According to r²SCAN ΔSCF, Ag on Ti's site in tetragonal SrTiO3 (space group I4/mcm) (charge +1, atom: O with 1 Ag at 1.98 Å, 1 Ti at 2.01 Å and 4 Sr at 2.61 to 2.94 Å, 2.0 Å from the defect) (remark: such values missed their lab check; metastable, as the same atoms form a lower defect) has an initial-state O 1s binding-energy shift with respect to the corresponding site in the pristine crystal of 0.68 eV.

According to r²SCAN ΔSCF on r²SCAN+rVV10 geometries, an O atom (in C2CoNO3; bonded to N) of the adsorbed product of the step Co(CO)3(NO) → Co(CO)2(NO)* + CO on hydroxylated monoclinic HfO2(-111), with 2.3 terminal OH and 2.3 bridging OH per nm² (coverage 0.76 per nm²) (remark: not checked against measurements; the product may have lower forms) has an initial-state contribution to the O 1s core-level shift relative to O bonded to N in gas-phase Co(CO)3(NO) of -0.72 eV.

At the PBEsol ΔSCF on HSE06 geometries level, an O atom (bonded to 2 Si at 1.65 to 1.66 Å with an angle of 142°; 3.0 Å from the defect's centre; 0.1 Å into the Si from the Si/SiO2 interface at the channel's upper face) at interstitial H (charge 0; spin moment 1 μB; 1.3 Å into the amorphous SiO2 from the Si/SiO2 interface at the channel's upper face) in a stack of ZrO2/SiO2 bilayer on (001) silicon (remark: atoms' shifts narrowly missed their lab check; one small model of the interface; includes this model's interface dipole) shows an initial-state part of the O 1s shift relative to the mean line inside the amorphous SiO2 on the channel's upper face without the defect of 0.09 eV and a final-state (core-hole screening) term of the O 1s binding-energy shift relative to the average line in the amorphous SiO2 on the channel's top face without the defect of -1.09 eV.

At the r²SCAN ΔSCF on r²SCAN+rVV10 geometries level, an O atom (bonded to 2 O) of intact adsorbed O3 on bare In0.5Ga0.5As(110) (coverage 0.69 per nm²) (remark: not checked against measurements; the alloy is an ordered stand-in; at best metastable, as a reacted form is lower) shows an initial-state part of the O 1s shift (relative to O bonded to 2 O in gaseous O3) of -5.10 eV.

According to r²SCAN ΔSCF on r²SCAN+rVV10 geometries, an O atom (in C3H7AlO; bonded to C and Al) of the adsorbed product of the step O-H* + O-AlMe(OiPr)* → (O)2Al(OiPr)* + CH4 (earlier: AlMe2(OiPr) monomer binds at O-H and loses Me as CH4) on hydroxylated hexagonal La2O3(0001), with 10.0 OH per nm² (coverage 0.83 per nm²) (remark: not checked against measurements; one of several forms of this termination; the surface is metastable, as it has a lower form; the product may have lower forms) has an initial-state part of the O 1s shift (relative to O bonded to C and Al in gaseous AlMe2(OiPr)) of -0.89 eV.

According to r²SCAN ΔSCF on r²SCAN+rVV10 geometries, an O atom (in C6H15O6Si; bonded to H and O; accepting an H bond from O, donating an H bond to O) of the adsorbed product of the step O-Si(OEt)3* + O3 → O-Si(OEt)2(OCHMe-OOOH)* (earlier: Si(OEt)4 binds at O-H and loses OEt as EtOH) on α-cristobalite SiO2 (101) with silanol number αOH = 4.9 nm⁻² (single silanols) (coverage 0.61 per nm²) (remark: not checked against measurements; the product may have lower forms) has an oxygen 1s binding energy shift excluding final-state relaxation (measured from O bonded to one neighbouring O in O3 vapour) of -0.34 eV.

According to r²SCAN ΔSCF on r²SCAN+rVV10 geometries, an O atom (bonded to C, and to Zn of the surface; accepting an H bond from O) of intact adsorbed acetylacetone (enol) on bare zinc-blende ZnS(110) (coverage 0.82 per nm²) (remark: not checked against measurements) has an initial-state part of the O 1s shift (relative to O bonded to C in gaseous Hacac) of 2.03 eV.

According to r²SCAN ΔSCF on r²SCAN+rVV10 geometries, an O atom (bonded to Mo; accepting an H bond from N; one of 2 alike) of intact adsorbed MoO2Cl2 on GaN(10-10) with one NH2 adsorbed at each top-layer Ga site and one H at each top-layer N site (coverage 1.01 per nm²) (remark: not checked against measurements) has an initial-state contribution to the O 1s core-level shift relative to O bonded to Mo in gas-phase MoO2Cl2 of -2.11 eV.